Calculated properties

Task: estimate the PET-OMAD-S (machine-learned potential) result for Li₃S₃Sc₂Te₃Y (P31m) (+1.6% biaxial strain in (101̄0), no Poisson relaxation).
Answer: lowest zone-centre optic mode frequency (negative when imaginary) 60.72 1/cm

Q: What does DFT-PBEsol give for Ge₂Sn₃ (R3m)?
A: The lowest zone-centre optic mode frequency (negative when imaginary) is 28.55 1/cm.

Q: What does DFT-PBEsol give for AuCu₃Zn₄ (P4/mmm) (+1.5% shear, axes [100] and [001])?
A: The lowest zone-centre optic mode frequency (negative when imaginary) is 81.86 1/cm.

Task: estimate the DFT-r2SCAN result for Ir₅Mo (Cmmm) (external pressure of 8 GPa).
Answer: lowest zone-centre optic mode frequency (negative when imaginary) 107.8 1/cm

Q: What does DFT-r2SCAN give for MgS₄W (P2/c) (biaxial ε∥ = -3%, (100) plane)?
A: The lowest zone-centre optic mode frequency (negative when imaginary) is 44.79 1/cm.

Task: estimate the DFT-r2SCAN result for HfNb4 (C2/m).
Answer: lowest zone-centre optic mode frequency (negative when imaginary) 52.11 1/cm

Task: estimate the r2SCAN+rVV10 result for Ti3S2Se3Te (P3m1).
Answer: lowest zone-centre optic mode frequency (negative when imaginary) 23.84 1/cm

Task: estimate the PET-OMat-S (machine-learned potential) result for Cu₇Ru (Fm3̄m).
Answer: lowest zone-centre optic mode frequency (negative when imaginary) 97.31 1/cm